DFT results

[DD-r²SCAN] baddeleyite-type HfO2, hafnium-site ruthenium, total magnetic moment 1 μB for q = -3 and 0 μB for q = -4, metastable configuration at q = -3 (remark: one charge is never the lowest (negative U); a lower electronic state was found; the carrier changes its orbital on the way; one vibration describes it poorly; the host also self-traps holes; such barriers missed their lab check, and real ones can be far lower): Marcus barrier for hole capture in charge state -4 = 1.69 eV
[DD-r²SCAN] beta-Si3N4 [P63/m], interstitial Pt, net spin 0 μB at charge 0 and 1 μB at charge -1 (remark: one charge is never the lowest (negative U); such barriers missed their lab check, and real ones can be far lower): Marcus barrier for electron capture in charge state 0 = 0.25 eV
[DD-r²SCAN] diamond cubic Si, substitutional platinum impurity, net spin moment: 0 μB for charge 0, 1 μB for charge -1 (remark: the spin is unsure; other motions may carry the capture; the carrier changes its orbital on the way; such barriers missed their lab check, and real ones can be far lower): Marcus barrier for hole capture in charge state -1 = 0.96 eV